| formula | space group | system | functional | ⁶⁹Ga quadrupole coupling constant [MHz] | integrated spin magnetization in the atom's Voronoi volume [electrons] |
|---|---|---|---|---|---|
| wurtzite GaN | P63mc | iron atom occupying a gallium lattice site neighboring a fluorine interstitial defect, charge -1, spin 5/2, about Cs symmetry, nucleus: Ga with 4 N at 1.90 to 1.96 Å, 3.2 Å from the atom with the most spin, mean of 2 alike | DD-PBE0 on HSE06 geometries | -9.82 | 0.008 |